Within DFT (PBE), ScIn$_2$GaO$_6$ (space group R$\bar{3}$, rhombohedral) (R-3 order with 0% unlike pairs) is found to have an energy of formation of -2.1 eV per atom.